Simulation summary

BaPd<sub>2</sub>P<sub>4</sub> (#139)
functional: DFT-r2SCAN
resistivity × MFP, worst axis: 38.7 ×10⁻¹⁶ Ω m²